Relaxed structures from a DFT study of Co on Si's site at the 90° Shockley partial in Si (Fd-3m)

They can include metastable forms and reference structures, such as a clean host or a free molecule. Learned potentials proposed many of the starting structures, and made any amorphous part.

The defect in the dipole's cell (CoSi575, charge -1), relaxed in r2SCAN:
576
Lattice="18.8602 -18.9094 0.0129 21.0645 18.9094 -0.0214 0 0 15.3992" pbc="T T T"
Si 19.63 -16.15 0.012
Si 21.82 -15.347 0.016
Si 15.048 -13.024 0.009
Si 21.735 -12.988 0.013
Si 17.272 -12.216 0.013
Si 23.921 -12.154 0.012
Si 10.544 -9.89 0.015
Si 17.256 -9.849 0.012
Si 23.905 -9.81 0.01
Si 19.484 -9.055 0.011
Si 19.527 -6.694 0.013
Si 26.145 -6.677 0.003
Si 8.26 -5.889 0.01
Si 15.071 -5.904 0.007
Si 21.757 -5.897 0.011
Si 28.357 -5.906 0.022
Si 28.427 -3.555 0.035
Si 15.176 -3.535 0.007
Si 21.878 -3.54 0.013
Si 3.675 -2.758 0.014
Si 17.453 -2.759 0.01
Si 24.115 -2.742 0.005
Si 17.755 -0.409 0.019
Si 1.068 0.395 0.015
Si 19.998 0.395 0.006
Si 20.266 2.746 0.014
Si 27.003 2.702 0.02
Si 7.336 2.792 0.001
Si 13.744 2.894 0.019
Si 29.323 3.36 0.025
Si 22.516 3.54 0.018
Si 36.181 3.519 -0.008
Si 15.954 3.604 0.01
Si 29.356 5.776 0.023
Si 16.015 5.94 0.008
Si 22.62 5.899 0.011
Si 31.591 6.611 -0.003
Si 18.226 6.71 0.005
Si 24.864 6.674 0.017
Si 24.893 9.041 0.007
Si 18.246 9.057 0
Si 13.845 9.835 0.018
Si 20.454 9.849 -0.003
Si 27.13 9.818 0.014
Si 13.819 12.17 0.039
Si 20.418 12.205 -0.012
Si 27.104 12.196 -0.001
Si 22.628 12.994 -0.01
Si 22.53 15.353 -0.018
Si 3.337 -0.399 0.074
Si 7.626 0.428 0.07
Si 13.354 0.611 0.267
Si 31.139 -0.342 0.687
Si 11.138 0.615 1.258
Si 33.33 -0.551 1.681
Si 11.724 -3.43 1.807
Si 10.577 2.867 1.761
Si 16.3 -16.154 1.924
Si 18.505 -15.353 1.935
Si 18.411 -12.995 1.934
Si 25.023 -12.954 1.922
Si 13.885 -12.269 1.935
Si 20.62 -12.201 1.935
Si 13.889 -9.874 1.929
Si 20.596 -9.843 1.933
Si 27.191 -9.806 1.906
Si 9.43 -9.054 1.941
Si 16.13 -9.069 1.939
Si 29.409 -9.078 1.922
Si 22.805 -9.04 1.936
Si 29.409 -6.754 1.927
Si 16.171 -6.691 1.942
Si 22.84 -6.689 1.936
Si 9.436 -6.646 1.929
Si 18.42 -5.909 1.94
Si 25.055 -5.903 1.929
Si 11.689 -5.831 1.869
Si 25.154 -3.552 1.935
Si 4.832 -3.537 1.943
Si 18.533 -3.544 1.945
Si 20.787 -2.751 1.937
Si 33.742 -2.847 1.899
Si 14.064 -2.705 1.912
Si 21.051 -0.397 1.938
Si 27.592 -0.416 1.95
Si 23.316 0.395 1.907
Si 37.651 0.392 1.856
Si 23.613 2.744 1.944
Si 4.07 2.763 1.93
Si 16.971 2.752 1.939
Si 32.712 3.362 1.924
Si 19.197 3.543 1.941
Si 6.222 3.611 1.904
Si 12.711 3.73 1.923
Si 32.709 5.779 1.92
Si 19.299 5.899 1.931
Si 25.982 5.871 1.942
Si 12.733 6.038 1.929
Si 14.949 6.739 1.932
Si 21.523 6.695 1.934
Si 8.341 6.777 1.861
Si 28.266 9.013 1.938
Si 14.952 9.068 1.933
Si 21.555 9.055 1.925
Si 23.781 9.845 1.927
Si 17.15 9.853 1.92
Si 17.11 12.198 1.906
Si 23.754 12.21 1.919
Si 19.303 12.994 1.909
Si 25.979 13.005 1.923
Si 19.199 15.346 1.891
Si 21.386 16.145 1.9
Si 21.04 18.501 1.893
Si 31.572 -5.909 1.959
Si 31.541 -3.545 1.963
Si 27.367 -2.774 1.96
Si 7.057 -2.708 1.954
Si 14.537 -0.375 2.013
Si 4.47 0.414 1.994
Si 16.759 0.397 1.968
Si 30.358 2.63 2.038
Si 25.899 3.499 1.953
Si 28.251 6.609 1.958
Si 6.785 -0.34 2.104
Si 29.781 0.324 2.416
Si 11.239 -0.343 3.468
Si 34.294 0.356 3.664
Si 9.464 3.686 3.695
Si 26.089 -9.065 3.84
Si 12.776 -9.037 3.847
Si 12.796 -6.636 3.826
Si 34.81 -3.6 3.842
Si 10.663 -2.651 3.756
Si 36.582 -0.409 3.772
Si 1.074 0.4 3.822
Si 26.514 0.368 3.848
Si 33.983 2.712 3.823
Si 13.686 2.782 3.83
Si 36.205 3.533 3.829
Si 9.448 6.013 3.763
Si 11.641 6.778 3.849
Si 18.237 9.038 3.84
Si 13.847 9.85 3.845
Si 20.445 9.838 3.848
Si 13.825 12.186 3.847
Si 20.411 12.195 3.834
Si 27.146 12.249 3.845
Si 16.016 12.968 3.838
Si 22.618 12.986 3.839
Si 22.514 15.344 3.826
Si 18.104 16.15 3.817
Si 19.634 -16.148 3.86
Si 21.821 -15.345 3.866
Si 15.061 -13.012 3.855
Si 21.727 -12.993 3.86
Si 17.284 -12.215 3.859
Si 23.92 -12.193 3.857
Si 10.547 -9.878 3.864
Si 17.263 -9.85 3.859
Si 23.89 -9.849 3.857
Si 19.488 -9.06 3.86
Si 19.527 -6.7 3.861
Si 26.096 -6.737 3.853
Si 28.31 -6.029 3.851
Si 15.059 -5.873 3.866
Si 21.751 -5.902 3.861
Si 8.324 -5.808 3.863
Si 28.331 -3.721 3.865
Si 15.137 -3.495 3.874
Si 21.86 -3.547 3.862
Si 8.311 -3.391 3.853
Si 3.651 -2.767 3.856
Si 24.087 -2.756 3.86
Si 17.434 -2.745 3.873
Si 3.315 -0.407 3.857
Si 17.732 -0.395 3.934
Si 24.298 -0.401 3.865
Si 13.439 0.423 3.908
Si 20.001 0.396 3.896
Si 20.271 2.748 3.868
Si 26.983 2.7 3.905
Si 7.29 2.894 3.856
Si 15.905 3.548 3.86
Si 22.519 3.542 3.866
Si 29.352 5.818 3.921
Si 15.995 5.899 3.853
Si 22.626 5.906 3.859
Si 31.605 6.627 3.854
Si 18.209 6.686 3.853
Si 24.872 6.688 3.86
Si 11.638 9.1 3.851
Si 24.908 9.062 3.852
Si 27.15 9.855 3.854
Si 30.46 -2.84 3.968
Si 29.32 3.421 3.988
Si 7.696 0.603 4.122
Si 29.879 -0.622 4.585
Si 9.903 0.607 5.124
Si 27.691 -0.611 5.603
Si 10.441 2.852 5.628
Si 11.716 -3.437 5.742
Si 33.442 -0.423 5.677
Si 37.705 0.399 5.695
Si 8.352 6.749 5.714
Si 17.121 12.158 5.747
Si 19.218 15.345 5.741
Si 21.102 18.511 5.736
Si 16.294 -16.154 5.781
Si 18.501 -15.358 5.788
Si 18.409 -12.999 5.789
Si 25.017 -12.944 5.796
Si 13.939 -12.209 5.783
Si 20.617 -12.209 5.789
Si 20.587 -9.853 5.788
Si 13.916 -9.833 5.772
Si 27.193 -9.826 5.76
Si 9.43 -9.051 5.791
Si 22.795 -9.059 5.783
Si 29.399 -9.062 5.789
Si 16.152 -9.049 5.784
Si 16.187 -6.682 5.782
Si 22.821 -6.713 5.788
Si 29.4 -6.739 5.793
Si 9.436 -6.649 5.787
Si 31.607 -6.003 5.805
Si 18.433 -5.905 5.787
Si 25.03 -5.942 5.781
Si 11.685 -5.835 5.766
Si 31.588 -3.683 5.82
Si 4.814 -3.553 5.776
Si 25.094 -3.608 5.791
Si 18.545 -3.546 5.789
Si 27.3 -2.898 5.779
Si 33.712 -2.79 5.752
Si 7.024 -2.71 5.769
Si 14.028 -2.698 5.824
Si 20.797 -2.749 5.793
Si 21.077 -0.399 5.816
Si 4.297 0.404 5.816
Si 23.314 0.405 5.815
Si 16.957 2.748 5.791
Si 4.067 2.771 5.781
Si 23.602 2.755 5.8
Si 19.191 3.537 5.79
Si 25.875 3.528 5.806
Si 32.859 3.51 5.786
Si 6.226 3.629 5.8
Si 12.656 3.585 5.755
Si 12.7 5.932 5.76
Si 19.295 5.897 5.781
Si 25.971 5.894 5.794
Si 32.782 5.881 5.776
Si 14.913 6.699 5.768
Si 21.523 6.688 5.784
Si 28.226 6.667 5.814
Si 14.934 9.04 5.763
Si 21.553 9.049 5.774
Si 28.256 9.05 5.789
Si 17.144 9.817 5.763
Si 23.779 9.835 5.778
Si 23.747 12.201 5.766
Si 19.306 12.988 5.756
Si 25.97 12.99 5.769
Si 21.404 16.147 5.754
Si 6.514 -0.375 5.88
Si 16.608 0.404 5.864
Si 30.636 2.686 5.89
Si 14.279 -0.336 5.955
Si 31.27 0.383 6.126
Si 9.809 -0.374 7.311
Si 34.827 -3.639 7.642
Si 10.409 -2.683 7.597
Si 36.725 -0.411 7.647
Si 26.793 0.337 7.621
Si 34.519 0.368 7.586
Si 9.459 3.676 7.588
Si 9.437 5.999 7.642
Si 19.627 -16.152 7.719
Si 21.817 -15.35 7.72
Si 15.067 -13.001 7.715
Si 21.731 -12.992 7.716
Si 17.288 -12.205 7.717
Si 23.917 -12.161 7.714
Si 10.55 -9.869 7.719
Si 17.263 -9.839 7.715
Si 23.898 -9.819 7.711
Si 12.787 -9.056 7.7
Si 19.49 -9.051 7.715
Si 26.106 -9.036 7.687
Si 12.82 -6.67 7.678
Si 19.528 -6.69 7.718
Si 26.133 -6.696 7.704
Si 8.26 -5.888 7.711
Si 15.077 -5.897 7.711
Si 21.757 -5.897 7.717
Si 28.346 -5.933 7.719
Si 28.396 -3.591 7.727
Si 8.184 -3.513 7.698
Si 15.181 -3.53 7.712
Si 21.87 -3.537 7.724
Si 3.675 -2.758 7.717
Si 17.459 -2.755 7.718
Si 24.106 -2.746 7.719
Si 17.767 -0.406 7.736
Si 24.475 -0.403 7.685
Si 1.061 0.393 7.735
Si 20.018 0.394 7.736
Si 20.268 2.747 7.721
Si 27.028 2.7 7.693
Si 34.011 2.703 7.713
Si 7.333 2.791 7.701
Si 13.742 2.894 7.718
Si 29.336 3.443 7.748
Si 22.517 3.539 7.728
Si 36.219 3.543 7.703
Si 15.951 3.608 7.708
Si 29.36 5.834 7.722
Si 16.011 5.946 7.701
Si 22.62 5.899 7.716
Si 31.61 6.64 7.703
Si 11.641 6.744 7.682
Si 18.224 6.711 7.704
Si 24.865 6.674 7.723
Si 24.892 9.042 7.709
Si 11.64 9.068 7.688
Si 18.245 9.057 7.697
Si 13.857 9.803 7.696
Si 27.129 9.822 7.721
Si 20.453 9.85 7.697
Si 13.845 12.126 7.701
Si 20.417 12.206 7.688
Si 27.102 12.199 7.702
Si 16.03 12.935 7.665
Si 22.627 12.996 7.692
Si 22.53 15.355 7.686
Si 18.116 16.134 7.664
Si 30.614 -2.875 7.781
Si 3.333 -0.399 7.783
Si 7.621 0.426 7.769
Si 13.352 0.611 7.967
Si 31.196 -0.64 8.247
Si 11.134 0.614 8.956
Si 33.347 -0.624 9.341
Si 11.723 -3.429 9.508
Si 10.575 2.866 9.46
Si 16.299 -16.158 9.648
Si 18.504 -15.353 9.646
Si 18.412 -12.995 9.642
Si 25.02 -12.957 9.625
Si 13.891 -12.262 9.64
Si 20.621 -12.2 9.64
Si 13.894 -9.869 9.633
Si 20.599 -9.842 9.637
Si 27.186 -9.816 9.609
Si 9.431 -9.052 9.648
Si 16.134 -9.065 9.643
Si 29.401 -9.087 9.627
Si 22.808 -9.037 9.639
Si 29.402 -6.765 9.635
Si 16.176 -6.687 9.647
Si 22.848 -6.685 9.64
Si 9.436 -6.645 9.632
Si 18.426 -5.905 9.646
Si 25.065 -5.897 9.632
Si 11.688 -5.83 9.572
Si 4.83 -3.537 9.646
Si 25.17 -3.544 9.643
Si 33.778 -2.913 9.583
Si 14.063 -2.703 9.613
Si 37.654 0.387 9.631
Si 23.638 2.74 9.642
Si 4.069 2.761 9.633
Si 16.968 2.759 9.64
Si 32.731 3.377 9.635
Si 19.195 3.547 9.643
Si 25.926 3.482 9.649
Si 6.221 3.608 9.606
Si 12.709 3.73 9.623
Si 32.718 5.792 9.625
Si 19.296 5.903 9.632
Si 25.993 5.859 9.638
Si 12.732 6.038 9.629
Si 14.948 6.736 9.63
Si 21.521 6.697 9.636
Si 8.338 6.77 9.564
Si 28.268 9.012 9.645
Si 14.954 9.062 9.631
Si 21.553 9.057 9.626
Si 17.152 9.847 9.621
Si 23.779 9.845 9.629
Si 17.114 12.189 9.613
Si 23.752 12.21 9.621
Si 19.305 12.989 9.613
Si 25.977 13.005 9.626
Si 19.203 15.34 9.603
Si 21.388 16.144 9.61
Si 21.044 18.5 9.632
Si 31.618 -6.076 9.66
Si 31.634 -3.774 9.655
Si 18.541 -3.54 9.654
Si 27.392 -2.771 9.661
Si 7.055 -2.708 9.656
Si 20.799 -2.746 9.652
Si 14.535 -0.374 9.715
Si 21.113 -0.398 9.66
Si 27.673 -0.421 9.667
Si 4.471 0.413 9.7
Si 16.754 0.402 9.671
Si 23.415 0.385 9.65
Si 30.384 2.673 9.731
Si 28.257 6.607 9.677
Si 6.786 -0.341 9.806
Si 29.904 0.35 9.862
Si 11.235 -0.343 11.166
Si 9.465 3.683 11.396
Si 26.101 -9.045 11.542
Si 12.794 -6.642 11.528
Si 10.661 -2.651 11.456
Si 36.476 -0.433 11.502
Si 34.104 0.268 11.455
Si 1.086 0.402 11.542
Si 13.684 2.783 11.53
Si 36.163 3.5 11.539
Si 9.447 6.008 11.465
Si 18.234 9.04 11.547
Si 24.91 9.056 11.549
Si 20.409 12.194 11.54
Si 27.146 12.245 11.546
Si 16.016 12.955 11.547
Si 22.616 12.984 11.543
Si 22.512 15.341 11.534
Si 18.093 16.143 11.525
Si 19.638 -16.147 11.567
Si 21.825 -15.34 11.569
Si 15.041 -13.039 11.563
Si 21.733 -12.987 11.564
Si 17.268 -12.228 11.565
Si 23.926 -12.183 11.559
Si 10.545 -9.891 11.568
Si 17.259 -9.86 11.563
Si 23.901 -9.835 11.559
Si 19.487 -9.061 11.563
Si 12.771 -9.046 11.55
Si 19.536 -6.699 11.564
Si 26.123 -6.709 11.556
Si 28.334 -5.975 11.56
Si 15.056 -5.876 11.568
Si 21.765 -5.893 11.566
Si 8.322 -5.809 11.565
Si 28.386 -3.647 11.581
Si 34.804 -3.614 11.563
Si 15.135 -3.497 11.574
Si 21.891 -3.537 11.57
Si 8.31 -3.392 11.554
Si 30.595 -2.942 11.57
Si 3.65 -2.768 11.561
Si 17.431 -2.744 11.574
Si 24.128 -2.737 11.574
Si 3.322 -0.408 11.567
Si 17.736 -0.393 11.63
Si 24.476 -0.397 11.61
Si 13.433 0.425 11.605
Si 20.012 0.396 11.59
Si 20.279 2.749 11.565
Si 27.023 2.697 11.601
Si 33.932 2.65 11.551
Si 7.291 2.892 11.557
Si 22.531 3.538 11.562
Si 15.902 3.554 11.561
Si 29.363 5.77 11.628
Si 15.991 5.907 11.558
Si 22.63 5.903 11.556
Si 31.597 6.609 11.562
Si 18.207 6.69 11.555
Si 24.878 6.679 11.557
Si 11.639 6.774 11.551
Si 11.636 9.094 11.556
Si 13.857 9.811 11.565
Si 20.443 9.838 11.55
Si 27.152 9.851 11.559
Si 13.842 12.13 11.585
Si 26.774 0.343 11.687
Si 29.349 3.356 11.744
Si 7.701 0.602 11.822
Si 30.506 -0.623 11.909
Si 9.905 0.607 12.825
Si 10.443 2.852 13.329
Si 11.713 -3.439 13.441
Si 33.681 -2.759 13.445
Si 32.946 -0.471 13.415
Si 37.662 0.383 13.386
Si 8.352 6.75 13.414
Si 21.076 18.506 13.434
Si 16.279 -16.165 13.479
Si 18.49 -15.361 13.488
Si 18.407 -13 13.489
Si 25.019 -12.943 13.496
Si 13.884 -12.272 13.484
Si 20.619 -12.201 13.489
Si 13.891 -9.878 13.472
Si 20.599 -9.841 13.488
Si 27.193 -9.826 13.46
Si 9.428 -9.06 13.491
Si 16.131 -9.074 13.483
Si 29.395 -9.061 13.489
Si 22.812 -9.033 13.482
Si 9.434 -6.656 13.486
Si 16.177 -6.699 13.48
Si 22.859 -6.677 13.488
Si 29.393 -6.739 13.498
Si 31.596 -6.016 13.519
Si 18.425 -5.914 13.484
Si 25.078 -5.877 13.482
Si 11.682 -5.839 13.465
Si 31.589 -3.7 13.53
Si 4.816 -3.554 13.476
Si 18.544 -3.552 13.485
Si 25.207 -3.522 13.489
Si 20.798 -2.751 13.488
Si 7.026 -2.711 13.469
Si 14.023 -2.699 13.522
Si 27.435 -2.723 13.502
Si 21.094 -0.401 13.499
Si 28.141 -0.428 13.533
Si 4.311 0.406 13.517
Si 23.342 0.399 13.494
Si 16.957 2.749 13.488
Si 4.073 2.772 13.481
Si 23.614 2.751 13.495
Si 32.707 3.353 13.492
Si 19.192 3.538 13.484
Si 25.888 3.519 13.502
Si 6.23 3.63 13.5
Si 12.656 3.585 13.456
Si 32.717 5.769 13.477
Si 12.701 5.931 13.462
Si 19.295 5.898 13.479
Si 25.975 5.884 13.491
Si 28.236 6.64 13.514
Si 14.913 6.698 13.484
Si 21.524 6.687 13.48
Si 14.934 9.039 13.492
Si 21.554 9.048 13.473
Si 28.259 9.03 13.489
Si 17.141 9.821 13.472
Si 23.78 9.832 13.475
Si 17.113 12.163 13.463
Si 23.748 12.197 13.465
Si 19.3 12.987 13.462
Si 25.971 12.989 13.469
Si 19.204 15.343 13.451
Si 21.392 16.145 13.457
Si 6.522 -0.376 13.581
Si 16.598 0.405 13.553
Si 30.51 2.268 13.639
Si 14.273 -0.336 13.65
Co 30.609 -0.031 13.938
Si 9.813 -0.374 15.012
Si 34.354 0.326 15.189
Si 10.41 -2.684 15.297
Si 36.613 -0.417 15.3
Si 26.751 0.352 15.323
Si 9.462 3.677 15.288
Si 9.439 6.002 15.341
Si 12.777 -9.069 15.396
Si 26.112 -9.021 15.384
Si 12.815 -6.68 15.375
Si 34.781 -3.609 15.351
Si 8.186 -3.514 15.397
Si 30.582 -2.655 15.376
Si 24.449 -0.4 15.389
Si 33.964 2.668 15.387
Si 11.643 6.746 15.381
Si 11.641 9.07 15.386
Si 16.008 12.962 15.371
Si 18.083 16.14 15.363
